Calculated properties

According to DD-RSH-CAM, a Pd-on-Si substitution (PdSi) in 4H-SiC (2b site, CN = 4 (C), d_avg = 1.89 Å) (remark: less sure for a partly filled d or f shell) has a (+2/+1) thermodynamic transition level above the valence band edge of 0.51 eV, a (+2/+1) thermodynamic transition level below the conduction band edge of 2.82 eV, a (+1/0) thermodynamic transition level above the valence band edge of 1.08 eV, a (+1/0) thermodynamic transition level below the conduction band edge of 2.26 eV, a (0/-1) thermodynamic transition level above the valence band edge of 1.60 eV and a (0/-1) thermodynamic transition level below the conduction band edge of 1.74 eV.